Simulation summary

According to G0W0 with the Bethe-Salpeter equation (from r²SCAN), monoclinic GaAlO3 [C2/m] has a G0W0-BSE energy of the first direct exciton of 5.93 eV and a calculated excitonic binding energy entering the optical bandgap of 0.41 eV.